Simulation summary

At the DFT-PBEsol level, a (001) film of ScGe (about 10 Å thick) shows a workfunction of 2.88 eV. According to HSEsol, the AgAuMg2 (110) surface (Fm-3m) (13.9 Å film) has a workfunction of 4.17 eV. At the DFT-PBEsol level, neutral tellurium on the manganese site (Te(Mn)) in a sheet of MnTaTe2 (32-atom cell) (remark: doubtful) shows a workfunction of 4.32 eV. According to DFT-PBEsol, a (11-20) film of BiGa4In (about 7 Å thick, with Zn for the outermost Ga) (remark: doubtful) has a workfunction of 4.15 eV. At the DFT-HSE06 level, the Pd5Sc4Y (101) surface (P4/mmm) (6.5 Å film) shows a workfunction of 3.69 eV. At the DFT-PBEsol level, the Co3Rh2 (10-11) surface (R-3m) (8.9 Å film) shows a workfunction of 4.70 eV. According to r²SCAN+rVV10, the Ni3Sr2 (10-10) surface (P-3m1) (7.0 Å film) has a workfunction of 2.90 eV. At the HSE12 level, the InIr2W (110) surface (P4/mmm) (16.1 Å film) shows a workfunction of 4.67 eV. According to HISS, the AuIn3Ti4 (110) surface (P4/mmm) (4.2 Å film) has a workfunction of 4.30 eV. According to DFT-PBEsol, the (10-11) surface of FePt4 (R-3m) (7.1 Å film) has a workfunction of 5.58 eV. At the DFT-PBEsol level, the (010) surface of BaAs3 (P21/c) (3.9 Å film) shows a workfunction of 3.92 eV. According to optB86b-vdW, the (110) surface of orthorhombic NiGe (Pnma) (4.3 Å film) has a workfunction of 4.92 eV. At the WC level, the Mg2N3Ta (010) surface (C2/m) (4.6 Å film) shows a workfunction of 4.75 eV. At the DFT-PBEsol level, the Ag3Co2Cu (11-20) surface (P3m1) (4.0 Å film) shows a workfunction of 4.52 eV. According to DFT-HSE06, the SnTiZr (10-10) surface (P-62m) (6.4 Å film) has a workfunction of 3.88 eV. At the vdW-DF3-opt2 level, the C2NbSc (11-20) surface (P63/mmc) (8.0 Å film) shows a workfunction of 3.95 eV. At the DFT (LDA) level, a (001) film of As2GeNi5 (about 11 Å thick (on the ordered crystal's own axes)) shows a workfunction of 4.99 eV. According to DFT-HSE06, a (010) film of AgAuCuSn (about 9 Å thick (on the ordered crystal's own axes)) has a workfunction of 4.47 eV. According to DFT-PBEsol, a (001) film of BaSr (about 10 Å thick, with La for the outermost Sr) has a workfunction of 2.43 eV. According to DFT-PBEsol, the (10-11) surface of MgCu2Zn4 (R-3m) (10.8 Å film) (remark: doubtful: the cells may differ in a second way, such as a distortion that only some of them made, so their differences needn't come from the stated change) has a workfunction of 4.28 eV. At the DFT-HSE06 level, the AgLa2Sc (110) surface (P4mm) (5.0 Å film) shows a workfunction of 2.91 eV. At the DFT-PBEsol level, the PdRu5Zr6 (001) surface (Immm) (20.7 Å film) shows a workfunction of 4.17 eV. According to DFT-PBEsol, the Pd2Pt2Sn (110) surface (C2/m) (10.2 Å film) has a workfunction of 4.98 eV. At the rev-vdW-DF2 level, the Ge2MoZr2 (100) surface (P4/mbm) (13.6 Å film) shows a workfunction of 4.12 eV. According to DFT-PBEsol, the AgAu3In5 (100) surface (I-4m2) (4.6 Å film) has a workfunction of 4.34 eV. At the DFT-r2SCAN level, the Al4Co2NiRh (10-10) surface (R-3m) (3.5 Å film) (remark: doubtful) shows a workfunction of 4.20 eV. At the DFT-r2SCAN level, the InRh2U2 (100) surface (P4/mbm) (11.3 Å film) (remark: doubtful) shows a workfunction of 3.17 eV. According to vdW-DF2, silver at the cadmium position (Ag(Cd)) in a sheet of CdI2 (cadmium iodide) (1 in 12) has a workfunction of 6.33 eV. At the DFT-HSE06 level, a (100) film of SrLa4Pt4 (about 10 Å thick (on the ordered crystal's own axes)) shows a workfunction of 2.94 eV. At the DFT-HSE06 level, the FePt2Zr5 (100) surface (Pbam) (3.6 Å film) shows a workfunction of 3.02 eV. At the DFT-r2SCAN level, the (0001) surface of Mn3C2 (R-3c) (8.8 Å film) shows a workfunction of 4.89 eV. At the HSE12s level, the FeHf4Si (101) surface (P4/mcc) (8.2 Å film) shows a workfunction of 3.87 eV.